Computed values

At the MACE-MPA-0 (machine-learned potential) level, Ge2Ni2PtRh (P4mm) shows a G_VRH of 31.51 GPa, a Young's modulus E in the Hill approximation of 89.26 GPa, a C11 of 214.6 GPa, a C12 of 166.1 GPa, a C13 of 143.3 GPa and a C33 of 272.7 GPa. At the HSE level, Mo8NbW3 (Cmmm) shows a ΔEf of -0.03 eV/atom.